Calculated properties

Task: estimate the RPBE ΔSCF on r2SCAN+rVV10 geometries result for a surface W atom (bonded to 10 W, and to 2 C and Mo of the adsorbate; 0.1 Å above the adsorbate-free surface's top heavy atom) beside intact adsorbed Mo(C6H6)2 on bare (110)-oriented tungsten surface (coverage = 0.88/nm2) (remark: its lab check passed, but had no case like this; partly dissociated, with a bond stretched by over 18%).
Answer: core-level W 4f7/2 binding energy (from the Fermi level, calibrated to one measured line) 31.37 eV and core-level W 4f7/2 binding-energy shift (relative to the substrate's own line) -0.03 eV